First-principles data

At the LAK ΔSCF on r2SCAN geometries level, the nearest metal to an H on metal at an O vacancy holding one H (charge -1; with two electrons trapped on metals) in melt-quenched amorphous InGaZnO4 (quench rate 3 K/ps) (remark: not checked against measurements; a learned potential made the glass; most sites may ionize in a larger cell; some sites include a lasting rearrangement of the glass; most sites are probably less stable than at charge +1) shows a scatter (1σ) of the core-level Ga 2p binding-energy shift (over 6 sites where that is Ga) of 0.30 eV.